| compound | symmetry | method | result |
|---|---|---|---|
| Li2MnI5 | Cm | r²SCAN+U+rVV10 | Mn-projected spin moment magnitude from a calculation with spin-orbit coupling 4.26 μ_B |
| ScHf2Pd4Si4 | Immm | r2SCAN meta-GGA | Hf quadrupolar coupling constant CQ (absolute value) 854 MHz; maximum hafnium nuclear quadrupole resonance (NQR) frequency 167 MHz; EFG Vzz (Pd) -3.82 ×10²¹ V/m²; ηQ(Pd) 0.23; Pd quadrupolar coupling constant CQ (absolute value) 60.9 MHz; maximum palladium nuclear quadrupole resonance (NQR) frequency 18.1 MHz |